1. orthorhombic Ti2ZrO in Cmmm: r2SCAN meta-GGA average volume per atom 14.8 Å3/atom